1. α-MoTe2, point defect Pd_Mo: DD-RSH-CAM (remark: this charge state isn't settled) Pd–Te nearest-neighbour bond length for charge -1 2.66 Å, magnitude of the Pd displacement from its lattice site for defect charge -1 0.10 Å, Pd–Te nearest-neighbour bond length for charge -2 2.58 Å, magnitude of the Pd displacement from its lattice site for defect charge -2 0.74 Å